First-principles data

a 6-atom Ni cluster on bare RuO2(110), unreacted with the surface by r2SCAN+rVV10 (remark: this method missed its lab check; rests on an intact structure that is metastable against reacting with the surface; the slab's magnetism may be an artefact) → relative energy of the upright or heaped isomer with respect to the flat-lying isomer 0.39 eV
p(2×1)-O/Mo(110) (0.5 ML, threefold hollow), surface Mo atom (bonded to O and 10 Mo, and to N of the adsorbate; 1.1 Å below the adsorbate-free surface's top heavy atom; one of 2 alike) beside reacted Zr(NEtMe)4 (split into C9H24N3Zr (on Mo and O) and C3H8N (on Mo)), coverage 0.55 per nm² by PBEsol ΔSCF on r2SCAN+rVV10 geometries (remark: its lab check passed, but had no case like this; other products may be lower) → Mo 3d5/2 core-level binding energy (CLBE, Fermi-level reference, aligned to one measured peak) 227.97 eV, Mo 3d5/2 binding energy shift relative to the substrate peak 0.07 eV
gaseous Cu2(C6H6F9O3P)4(O2CCF3)2 in the saturated vapor over solid Cu2(C6H6F9O3P)4(O2CCF3)2 (C6H6F9O3P has SMILES FC(F)(F)COP(OCC(F)(F)F)OCC(F)(F)F), molecular crystal, space group P21/c, 2 formula units per primitive cell, an ordered model of a disordered crystal by r2SCAN+rVV10//rev-vdW-DF2 (remark: the same calculation in rev-vdW-DF2 missed its lab check on differences between like compounds; melting and decomposition are ignored; a very soft mode may overstate the entropy and pressure) → amount fraction at the temperature at which the equilibrium vapour pressure is 1 Torr 0.0047
initially bare α-Al2O3(1-102), after replacing 8.2 O per nm² by S, 1.22 nm² cell by HSE06//r2SCAN+rVV10 (remark: a rebuilt layer, which a real surface needn't reach) → E$_v$ of the slab's upper half relative to E$_{vac}$ -7.35 eV, lowest unoccupied state in the upper half of the slab, referenced to the vacuum level -3.27 eV
a-In-Zn-O (cation ratio In:Zn = 1:5), O atom (of a hydroxyl; neighbours Zn at 2.01 Å (which has 4 O), Zn at 2.06 Å (4 O), In at 2.17 Å (5 O); H at 0.999 Å; 1.0 Å from the defect) at an O vacancy holding two H (charge +2; as one H on metal and a hydroxyl; the missing O was bonded to 4 Zn; nearest metals Zn at 1.9 Å, Zn at 2.0 Å, Zn at 2.2 Å, Zn at 2.4 Å and Zn at 2.7 Å) by r2SCAN ΔSCF (remark: a learned potential made the glass; without the cell's charged background, about 0.2 eV higher per unit of positive charge) → O 1s core-level shift (CLS) from the mean O binding energy in the pristine film 1.50 eV
step in which adsorbed N$_2$H$_4$ and adsorbed I react to give adsorbed NH$_2$NH and adsorbed HI on Cu(111) by harmonic transition-state theory on RPBE//rev-vdW-DF2 (remark: the path's real top is probably higher; only an estimate, as no saddle converged) → log10 of the reverse rate constant in s⁻¹ at 300 °C, per site at unit coverages 11.9
amorphous phase of In-Ga-Zn-O with 4:1:1 cation stoichiometry, O atom (bonded to 3 In and 1 Zn; 3.04 Å from the defect) at an O vacancy (charge +2; the missing O was bonded to 2 In and 1 Zn; nearest metals Zn at 1.9 Å, In at 1.9 Å, In at 2.3 Å, In at 3.1 Å and In at 3.2 Å) by LAK on r2SCAN geometries (remark: such values missed their lab check; a learned potential made the glass; the sign means little, as η is near 1) → NQCC C_Q for ¹⁷O -2.88 MHz
transition state of the gas-phase protolysis SiH(N(CH3)2)3 + HI → SiHI(N(CH3)2)2 + HN(CH3)2, singlet path, step 2 of 2 by ωB97X-D3(BJ) → imaginary frequency magnitude 88 cm-1, total Hirshfeld charge of the reactant 1 fragment 0.24 e
bare GaAs(001)-c(4×4) (β structure), reaction Te(C2H5)2(g) → TeC2H5* + C2H5* (dissociative adsorption) at the two atoms of one dimer (bare As and bare As), the dimer is the middle one of its block, 1.28 nm² cell by transition-state theory on r2SCAN+rVV10 (remark: this method missed its lab check on barriers) → log10(k/s⁻¹) from the adsorbed state at 400 °C 2.2, log10(k/s⁻¹) from the adsorbed state at 550 °C 4.7, log10(k/s⁻¹) from the adsorbed state at 700 °C 6.4
the gas-phase dissociative electron attachment e⁻ + NiF(iPr-amd) → NiF⁻ + iPr-amd, iPr-amd: N,N'-diisopropylacetamidinato by PBE0-D3(BJ)//ωB97X-D3(BJ) (remark: not checked against measurements; a ground state's spin is unsure) → thermochemical threshold at 0 K 2.46 eV
isolated Sc atom on defective free-standing ML 1T-PtS$_2$ (one V_S, upper S sublayer) by rev-vdW-DF2 on r2SCAN+rVV10 geometries (remark: not checked against measurements; at its deepest site the atom has taken the place of one Pt, which it pushed off; a lower state that displaces an atom of the sheet isn't counted) → penetration barrier through the sheet from the most stable site 2.00 eV
Al(CH2CHCH2)(CH3)2 adsorbed on Al-terminated Ni2Al3(10-11) by detailed balance with unit sticking on r2SCAN+rVV10//rev-vdW-DF2 (remark: the same calculation in rev-vdW-DF2 missed its lab check on binding energies) → lg(k$_{des}$/s⁻¹) at T = 200 °C -6.3, lg(k$_{des}$/s⁻¹) at T = 300 °C -1.9, lg(k$_{des}$/s⁻¹) at T = 400 °C 1.2
gaseous ZrMe2, name: dimethylzirconium by binary-encounter-Bethe (BEB) theory on G0W0 levels//ωB97X-D3(BJ) (remark: not checked against measurements; a ground state's spin is unsure) → peak total electron-impact ionisation cross-section 13.8 Å², energy of the electron-impact ionisation cross-section maximum 61 eV
vitreous GeSe$_2$, one NH3 molecule, at one cell's bottleneck, centred 2 Å from the nearest atom of the undisturbed glass, closest contact H to Se 2.40 Å by r2SCAN+rVV10 (remark: not checked against measurements; a learned potential made the glass; a lower path may be missing; the top is approximate, as no saddle converged) → E$_a$ for permeation (highest transition state on the easiest route through the glass vs. the free gas) 0.30 eV, ΔZPE (permeation barrier) 0.09 eV
subsurface interstitial S under the N-terminated ε-TaN(10-11) surface, 1.2 S atoms/nm², most stable site 2.15 to 4.3 Å deep by rev-vdW-DF2 → signed vertical distance of S above the clean slab's top atoms -4.44 Å, distance between S and the closest Ta atom 2.22 Å, distance between S and the closest N atom 2.41 Å, partial charge on S from Bader analysis -0.71 e
H-saturated 4H-SiC(000$\bar{1}$) (one H on each topmost C) after 12.2 O/nm² of adsorption, removal of one surface atom as SiO(g), 0.98 nm² cell by rev-vdW-DF2//r2SCAN+rVV10 (remark: not checked against measurements; a rebuilt layer, which a real surface needn't reach; an upper bound; on the hexagonally stacked one of this polytype's two terraces) → ΔE$_{removal}$ at the most favorable site found, with any ligands drawn from the surface 10.85 eV
reaction 28/5 CuAl(s) + [CuCl]4(g) → 16/15 Cu9Al4(s) + 2/3 [AlCl3]2(g) by RPBE//rev-vdW-DF2 (remark: this method missed its lab check, putting depositions too far uphill) → reaction energy from total electronic energies -4.71 eV, reaction free energy at 200 °C with each gas at 1 bar -4.26 eV, reaction free energy at 300 °C with each gas at 1 bar -4.17 eV, reaction free energy at 400 °C with each gas at 1 bar -4.09 eV
interstitial H in amorphous In-Sn oxide (In:Sn = 1:1) by HSE (remark: a learned potential made the glass; probably too shallow; leaves out levels buried in the valence band) → std. dev. over sites of the occupied H KS level, charge -1 0.27 eV
amorphous Ga-Zn oxide (Ga:Zn = 5:1), O atom (bonded to 3 Ga; 3.34 Å from the defect) at an O vacancy with one H 3.9 Å away (charge +1; as H on metal; the missing O was bonded to 3 Ga; the metals nearest to the vacant site are Ga at 1.8 Å, Ga at 2.1 Å, Ga at 2.4 Å, Ga at 2.9 Å and Ga at 3.2 Å) by r²SCAN (remark: such values missed their lab check; a learned potential made the glass) → NQCC C_Q for ¹⁷O 4.74 MHz, EFG asymmetry parameter η 0.14
hafnon (HfSiO$_4$), cobalt incorporated on the hafnium sublattice, charge +1, spin 3, about C1 symmetry, nucleus: Co with 5 O at 1.93 to 2.13 Å, part of the defect and with the most spin by r2SCAN on HSE06 geometries (remark: a lower, rearranged state exists; the ground state is unsure) → spin density integrated over the atom's Voronoi cell 3.147 electrons
4H-SiC (P63mc) doped with selenium to 1.3×10²¹ cm⁻³ (2.78% of the silicon sites), periodic array of neutral dopants, site beside 4 C (quasi-cubic), at the undoped r2SCAN lattice, site symmetry 3m, no spin-orbit coupling by HSE06 on r2SCAN geometries (remark: not checked against measurements; another form is close in energy, and other methods may prefer it) → VBM shift upon doping, with host-core alignment -0.054 eV, unfolded weight at the valence band edge E$_v$ 98 %, fraction of the valence band edge state on selenium 0.6 %, E$_C$(doped) − E$_C$(undoped) with the host cores aligned -0.107 eV, unfolded spectral weight of the conduction band minimum 89 %, Se contribution to the conduction band minimum 13 %
GaN in the NaCl (B1) structure containing 16.7% beryllium and 16.7% titanium on the metal sites, stress-free, one quasi-random Ga32Be8Ti8N48 cell by r2SCAN+rVV10 → mean atomic charge of Ga from Bader analysis 1.75 e, mean atomic charge of Ti from Bader analysis 2.10 e, mean atomic charge of Be from Bader analysis 1.73 e, mean atomic charge of N from Bader analysis -1.81 e
amorphous-phase Ga$_2$O$_3$, O atom (neighbours Ga at 1.83 Å (which has 5 O), Ga at 1.92 Å (5 O), Ga at 1.96 Å (5 O); 2.17 Å from the defect) at an O vacancy holding one H (charge +1; as H on metal; the missing O was bonded to 3 Ga; nearest metals Ga at 1.6 Å, Ga at 2.8 Å, Ga at 3.0 Å, Ga at 3.1 Å and Ga at 3.3 Å) by HSE06 on r2SCAN geometries (remark: such values missed their lab check; a learned potential made the glass) → NQCC C_Q for ¹⁷O 2.66 MHz, EFG asymmetry parameter η 0.89
amorphous phase of In-Ga-Zn-O with 3:1:1 cation stoichiometry, O atom (bonded to 2 In and 2 Zn; to 1 In and 2 Zn without the defect; 3.27 Å from the defect) at an O vacancy (charge 0; the missing O was bonded to 2 In and 2 Zn; nearest metals Zn at 1.5 Å, In at 1.9 Å, In at 2.3 Å, Zn at 2.3 Å and Zn at 3.5 Å) by r²SCAN (remark: such values missed their lab check; a learned potential made the glass; it may ionize in a larger cell) → NQCC C_Q for ¹⁷O 3.64 MHz, EFG asymmetry parameter η 0.54
amorphous InGaZnO4 of low density (4.75 g/cm³), O atom (bonded to 1 In, 1 Ga and 2 Zn; 3.11 Å from the defect) at an O vacancy (charge +2; the missing O was bonded to 1 In, 1 Ga and 2 Zn; nearest metals Zn at 1.9 Å, Ga at 2.2 Å, In at 2.6 Å, Zn at 2.7 Å and Zn at 3.0 Å) by r²SCAN (remark: not checked against measurements; a learned potential made the glass; includes a lasting rearrangement of the glass; without the cell's charged background, about 0.2 eV higher per unit of positive charge; with the core hole its sign may differ) → O 1s binding energy shift without final-state effects, relative to the O average in the defect-free film -0.02 eV, O 1s binding energy shift in the initial-state approximation, relative to the same atom without the defect -0.35 eV
the reaction Ir(EtCp)(cod)* → Ir(cyclo[CH2CH2CHCHCH2CHCHCH])(EtCp)* + H* on Ir(100), cod: 1,5-cyclooctadiene by r2SCAN+rVV10//rev-vdW-DF2 (remark: this method puts whole depositions too far uphill; an adsorbate's ring lies on the surface, and has nearly left its metal) → energy of reaction with all species adsorbed separately -3.52 eV
elementary step SiH$_2$I$_2$* → SiH$_2$I* + I* on the I-precovered (5.2 per nm²) Si-terminated NbSi$_2$(10$\bar{1}$2) surface, 1.53 nm² cell by RPBE//rev-vdW-DF2 (remark: a lower path, on which other bonds change too, may exist; it binds differently on the clean surface) → E$_{TS}$(covered) − E$_{TS}$(clean), both relative to the gas phase 2.21 eV
H-terminated Si(110) (initially one H per surface Si) with 4.8 H atoms per nm² replaced by F, recoil ejection of F from the surface, kick along the outward normal to the F atom, which has 1 F-Si bond to the surface and lies 0.01 Å below the highest atom, 1.25 nm² cell at 0 K by r²SCAN (remark: this method missed its lab check on differences between elements' cohesive energies) → frozen-geometry removal energy E$_{rem}$ of neutral F 5.77 eV
sphalerite (ZnS), aluminum–sodium complex ($\mathrm{Al_{Zn}}$–$\mathrm{Na_{Zn}}$), charge 0, atom: Na with 4 S at 2.54 to 2.58 Å, part of the defect by r2SCAN ΔSCF (remark: such values missed their lab check, which had only other elements) → Na 1s BE shift referenced to the sodium-on-zinc defect with charge -1 0.47 eV, initial-state component of the Na 1s XPS chemical shift, referenced to sodium substituting for zinc in the -1 charge state 0.46 eV, final-state screening term in ΔE$_B$(Na 1s) relative to Na_Zn(q = -1) 0.01 eV
AlN(10$\bar{1}$0) surface passivated with one fluorine atom on every top-layer aluminum and one hydrogen atom on every top-layer nitrogen, etch step *Al + *NH2 + HBr(g) → *Al-Br + NH3(g) (HBr turning NH2 into NH3; once the site has reacted with 1 HBr), 0.93 nm² cell by r2SCAN+rVV10 (remark: the reference surface relaxed to a lower form; the saddle covers only a later part of the step) → Δμ$_z$ per cell (TS − initial surface, z pointing out of the surface) -0.04 e Å
a shorted capacitor of polar (Pca21) Hf0.5Zr0.5O2 (111) between Ru(0001) electrodes, 6 cation planes thick, ordered alloy, hcp Ru strained to fit the film, abrupt single-domain model, polarization counted from cubic fluorite, with Ge in place of all the outermost cations at its top interface, polarized toward the top interface by RPBE on r2SCAN+rVV10 geometries (remark: not checked against measurements; the film became distorted at an interface) → electric field across the film thickness (negative when opposing the polarisation) 3.0 MV/cm
RhCl(PF3)2(a) → Rh(PF3)2(a) + Cl(a) on the Rh(211) surface with a preadsorbed silicon density of 4.5 atoms/nm², surface cell area 1.78 nm² by r2SCAN+rVV10//rev-vdW-DF2 (remark: the same calculation in rev-vdW-DF2 missed its lab check on clean surfaces' barriers; the barrier may be far too high, as the path may not begin at the reactant's lowest pose; the barrier may be far too high, as the top wasn't joined to the reactant; no saddle, as the path falls straight to the products; the slab's lower magnetic state isn't used) → E$_{max}$(proposed path) − E(gas-phase reactant) -4.43 eV